Simulation summary

## ScCp3 adsorbed on hydroxylated α-Al2O3(0001), with 15.3 bridging OH per nm², intact molecule, surface coverage 0.73 nm^-2
r2SCAN+rVV10 results
minimum non-bonding separation of adsorbate H from surface O: 2.17 angstrom
largest change in Sc-C bond length on adsorption: -0.042 angstrom